orthorhombic GaZnPS in Pmn2_1, orthorhombic | r2SCAN | average electron effective mass 0.18 m_e
rhombohedral CdGeP2S6 in R3, rhombohedral | r2SCAN, of the electrons alone, at long wavelengths | optical anisotropy Δn 0.118 | refractive index 2.615
orthorhombic Be3Zr2Si in Pmmn, orthorhombic | r2SCAN | total magnetic moment per atom 0.0 μB/atom
tetragonal Pd2ThGe2 in I4/mmm, tetragonal | r2SCAN | ω_log (r2SCAN) 10.0 meV | λL (clean limit, r2SCAN) 48 nm | ξ0 (clean limit, r2SCAN) 876 nm | λ⟨ω²⟩ (r2SCAN) 83 meV²